[ωB97M-V/C-PCM//B3LYP-D4] the aqueous cleavage of the Al-O bond of Al(OH)2(H2O)-OSi(OH)3 (a cluster model of a silicate of Al) by acetic acid, 3 further explicit waters, etchant at 1 mol/L, a path on which the metal first binds the new group (remark: this method missed its lab check; in ωB97M-V/SMD it lies below a neighboring minimum, so is no barrier from that side; includes the metal's uptake of water; the metal may hold too few waters; forms with a further bridge, which can be much lower, were left out): relative Gibbs energy of TS2 (hydrogen transfer, 25 °C, separated reactants as zero) = -13.2 kJ mol⁻¹
[LC-ωPBE-D3(BJ)/SMD//B3LYP-D4] aqueous-phase H₃PO₄ attack that cleaves the Sn–O bond of the Sn-silicate model cluster SnF₃-OSi(OH)₃, 3 further explicit waters, etchant at 1 mol/L, a path on which the metal first binds the new group (remark: this method missed its lab check; in ωB97M-V/SMD it lies below a neighboring minimum, so is no barrier from that side; includes the metal's uptake of water; the metal may hold too few waters; forms with a further bridge, which can be much lower, were left out): relative Gibbs energy of TS2 (hydrogen transfer, 25 °C, separated reactants as zero) = -118.2 kJ mol⁻¹
[ωB97M-V/SMD//B3LYP-D4] Si-H bond oxidation by HO₂⁻ in water (Si cluster model Si(SiH₃)₃-H), 4 further explicit waters, etchant at 1 mol/L, multistep oxidation (remark: this method missed its lab check; probably too high, as this functional overestimates saddles with a long O-O bond): G_rel of TS2 (H–O formation, Si–H and O–O scission, 25 °C, zero at isolated reactants) = 96.7 kJ mol⁻¹
[LC-ωPBE-D3(BJ)/SMD//B3LYP-D4] the aqueous cleavage of the Si-Ge bond of Si(GeH3)2(OH)-GeH3 (a cluster model of SiGe) by NH2O⁻, 3 further explicit waters, etchant at 1 mol/L, associative path (remark: this method missed its lab check; the vibrations don't confirm a saddle): G_rel(TS2) at 25 °C (Si–Ge bond rupture, isolated reactants = 0) = 16.4 kJ mol⁻¹
[r²SCAN-D4/SMD//B3LYP-D4] reaction in which HF cleaves the Nb–N bond of NbO(OH)₂-NHNbO(OH)₂, a model fragment of an oxidised niobium nitride surface, in an aqueous medium, 3 further explicit waters, etchant at 1 mol/L, a path on which the metal first binds the new group (remark: this method missed its lab check; in ωB97M-V/SMD it lies below a neighboring minimum, so is no barrier from that side; includes the metal's uptake of water; the metal may hold too few waters; forms with a further bridge, which can be much lower, were left out): relative Gibbs energy of TS2 (hydrogen transfer, 25 °C, separated reactants as zero) = -69.4 kJ mol⁻¹
[ωB97M-V/SMD//B3LYP-D4] aqueous Si(SiH₃)₃–F + H2O reaction (Si–F cleavage, cluster model of Si following a halogen etch), 2 further explicit waters, in pure water, associative path (remark: this method missed its lab check; in ωB97M-V/SMD it lies below a neighboring minimum, so is no barrier from that side): relative Gibbs energy of TS2 (hydrogen transfer, 25 °C, separated reactants as zero) = 74.5 kJ mol⁻¹
[ωB97M-V/SMD//B3LYP-D4] the aqueous cleavage of the Si-O bond of Si(CH3)F2-OSiH3 (a cluster model of a low-k organosilicate) by HF2⁻, 3 further explicit waters, etchant at 1 mol/L, associative path (remark: this method missed its lab check; the vibrations don't confirm a saddle): relative Gibbs energy of TS2 (hydrogen transfer, 25 °C, separated reactants as zero) = 38.6 kJ mol⁻¹, Gibbs free energy of TS3 (Si-O bond cleavage) relative to the separated reactants at 25 °C = 49.1 kJ mol⁻¹
[ωB97M-V/SMD//B3LYP-D4] the aqueous cleavage of the Si-N bond of SiF3-NHSiH3 (a cluster model of silicon nitride) by NH2O⁻, 3 further explicit waters, etchant at 1 mol/L, associative path (remark: this method missed its lab check): Gibbs free energy change ΔG on going from the separated reactants to the second TS (Si–O bond formation) at 25 °C = -20.1 kJ mol⁻¹
[ωB97M-V/SMD//B3LYP-D4] attack of H₃PO₄(aq) that breaks the Si–N bond of Si(OH)₃-NHSi(NH₂)₃ (a cluster representing silicon nitride), 3 further explicit waters, etchant at 1 mol/L, associative path (remark: this method missed its lab check; in ωB97M-V/SMD it lies below a neighboring minimum, so is no barrier from that side): G_rel(TS2) at 25 °C (Si–N bond rupture, isolated reactants = 0) = -7.6 kJ mol⁻¹
[ωB97M-V/C-PCM//B3LYP-D4] the aqueous cleavage of the Ti-N bond of Ti(OOH)(OH)2-NHTi(OH)3 (a cluster model of titanium nitride in peroxide) by HF2⁻, 3 further explicit waters, etchant at 1 mol/L, a path on which the metal first binds the new group (remark: this method missed its lab check; no saddle was found, so a constrained structure stands in for it; a structure keeps a stray imaginary mode; includes the metal's uptake of water; the metal may hold too few waters; forms with a further bridge, which can be much lower, were left out): G_rel(TS2) at 25 °C (Ti–N bond rupture, isolated reactants = 0) = -38.8 kJ mol⁻¹
[LC-ωPBE-D3(BJ)/SMD//B3LYP-D4] Si-Si bond rupture of SiF₂-Si under attack by HF (with H₃O⁺) in aqueous solution, on an edge of a ten-atom cage of silicon with H caps, as on a (100) face (cluster model), 3 further explicit waters, etchant at 1 mol/L, its parts already together, associative path (remark: this method missed its lab check; no saddle was found, so a constrained structure stands in for it): G(TS2) − G(separated reactants) for the Si–Si bond-breaking step at 25 °C = 119.6 kJ mol⁻¹
[PBE0-D3(BJ)/SMD//B3LYP-D4] the aqueous cleavage of the B-O bond of B(OH)F-OSi(OH)3 (a cluster model of borosilicate glass) by two HF, 3 further explicit waters, etchant at 1 mol/L, its parts already together, associative path (remark: this method missed its lab check; no saddle was found, so a constrained structure stands in for it): ΔG‡ of TS2 (B–O scission with 3 H transfers, 25 °C) measured from the separated reactants = 31.7 kJ mol⁻¹
[PBE0-D3(BJ)/SMD//B3LYP-D4] wet-etch step in which aqueous OH⁻ breaks the Ge-O bond of the SiGe oxide model Ge(OH)₃-OSiH₃, 6 further explicit waters, etchant at 1 mol/L, associative path (remark: this method missed its lab check; in ωB97M-V/SMD it lies below a neighboring minimum, so is no barrier from that side): relative Gibbs energy of TS2 (hydrogen transfer, 25 °C, separated reactants as zero) = 5.3 kJ mol⁻¹
[DLPNO-CCSD(T)/CBS//B3LYP-D4 plus ωB97M-V/SMD solvation] aqueous cleavage of the Si-B bond of SiH2(OH)-BH3⁻ (a cluster model of boron-doped silicon) by HF2⁻ with NH4⁺, 3 further explicit waters, etchant at 1 mol/L, its parts already together, direct path with no adduct (remark: this method missed its lab check; no saddle was found, so a constrained structure stands in for it): Gibbs energy of the second transition state relative to the separated reactants, Si–F forms and Si–B breaks, 25 °C = 51.6 kJ mol⁻¹
[ωB97M-V/C-PCM//B3LYP-D4] breaking of the Ge-Si bond in a cluster model of SiGe, GeH₂F-SiH₃, on reaction with OH⁻ in the aqueous phase, 3 further explicit waters, etchant at 1 mol/L, associative path (remark: this method missed its lab check; no saddle was found, so a constrained structure stands in for it): G_rel(TS2) at 25 °C (Ge–Si bond rupture, isolated reactants = 0) = 75.2 kJ mol⁻¹, Gibbs energy of the third activated complex (Ge-O bond forming) minus the summed Gibbs energies of the individual reactants at 25 °C = 74.3 kJ mol⁻¹
[ωB97M-V/SMD//B3LYP-D4] aqueous wet-etch step in which two HF together break the Zr-O bond of the ZrO₂ model Zr(OH)₃-OZr(OH)₃, 3 further explicit waters, etchant at 1 mol/L, its parts already together, a path on which the metal first binds the new group (remark: this method missed its lab check; the vibrations don't confirm a saddle; includes the metal's uptake of water; the metal may hold too few waters; forms with a further bridge, which can be much lower, were left out): relative Gibbs energy of TS2 (hydrogen transfer, 25 °C, separated reactants as zero) = -114.1 kJ mol⁻¹
[ωB97M-V/C-PCM//B3LYP-D4] HF attack on SiH₃-Cl with Si–Cl cleavage in water, 3 further explicit waters, etchant at 1 mol/L, associative path (remark: this method missed its lab check; no saddle was found, so a constrained structure stands in for it): G_rel(TS2) at 25 °C (Si–Cl bond rupture, isolated reactants = 0) = 14.4 kJ mol⁻¹
[PBE0-D3(BJ)/SMD//B3LYP-D4] the aqueous cleavage of the Si-Si bond of SiH-Si at a corner of a ten-atom cage cut from silicon and capped with H, as on a (111) face (a cluster model of silicon) by NH2O⁻, 3 further explicit waters, etchant at 1 mol/L, associative path (remark: this method missed its lab check; no saddle was found, so a constrained structure stands in for it): G(TS2) − G(separated reactants) for the Si–Si bond-breaking step at 25 °C = 59.2 kJ mol⁻¹
[PBE0-D3(BJ)/SMD//B3LYP-D4] the aqueous cleavage of the Si-O bond of Si-OH at a corner of the cube Si8O12, whose other corners bear H (a cluster model of SiO2) by H3PO4, 3 further explicit waters, etchant at 1 mol/L, associative path (remark: this method missed its lab check; a structure keeps a stray imaginary mode; the vibrations don't confirm a saddle): ΔG‡ of TS2 (3 H transfers) measured from the separated reactants at 25 °C = 74.8 kJ mol⁻¹
[ωB97M-V/C-PCM//B3LYP-D4] wet-etch step in which HF in water breaks the Si-O bond of the SiO₂ cluster model Si(OH)F₂-OSiH₃, 6 further explicit waters, etchant at 1 mol/L, associative path (remark: this method missed its lab check; in ωB97M-V/SMD it lies below a neighboring minimum, so is no barrier from that side): relative Gibbs energy of TS2 (hydrogen transfer, 25 °C, separated reactants as zero) = 34.8 kJ mol⁻¹
[PBE0-D3(BJ)/SMD//B3LYP-D4] the aqueous cleavage of the Si-O bond of Si(OH)2-O in the ring Si(OH)2O(SiH2O)4 (a cluster model of SiO2) by HF2⁻, 3 further explicit waters, etchant at 1 mol/L, associative path (remark: this method missed its lab check; no saddle was found, so a constrained structure stands in for it): ΔG(TS2, Si–O cleavage + H transfer) vs. separated reactants at 25 °C = 45.4 kJ mol⁻¹
[LC-ωPBE-D3(BJ)/SMD//B3LYP-D4] aqueous cleavage of the Ge-Ge bond of Ge(OH)-Ge at a corner of a ten-atom cage cut from germanium and capped with H, as on a (111) face (a cluster model of germanium) by HF, 3 further explicit waters, etchant at 1 mol/L, associative path (remark: this method missed its lab check; no saddle was found, so a constrained structure stands in for it): G(TS2) − G(separated reactants) for the Ge–Ge bond-breaking step at 25 °C = 155.5 kJ mol⁻¹
[PBE0-D3(BJ)/SMD//B3LYP-D4] the aqueous cleavage of the B-O bond of B(OH)2-OSi(OH)3 (a cluster model of borosilicate glass) by H3PO4 with H3O⁺, 3 further explicit waters, etchant at 1 mol/L, its parts already together, associative path (remark: this method missed its lab check; in ωB97M-V/SMD it lies below a neighboring minimum, so is no barrier from that side): relative Gibbs energy of TS2 (hydrogen transfer, 25 °C, separated reactants as zero) = 52.8 kJ mol⁻¹, Gibbs free energy of TS3 (B-O bond cleavage) relative to the separated reactants at 25 °C = 58.2 kJ mol⁻¹
[PBE0-D3(BJ)/SMD//B3LYP-D4] the aqueous oxidation of the Si-P bond of SiH2(OH)-PH2 (a cluster model of phosphorus-doped silicon) by H2SO5, 3 further explicit waters, etchant at 1 mol/L, its parts already together, multistep oxidation (remark: this method missed its lab check; in ωB97M-V/SMD it lies below a neighboring minimum, so is no barrier from that side): ΔG‡ of TS2 (2 H transfers) measured from the separated reactants at 25 °C = -327.3 kJ mol⁻¹, fourth transition-state free energy with respect to infinitely separated reactants (silicon–phosphorus bond cleavage, 25 °C) = -334.6 kJ mol⁻¹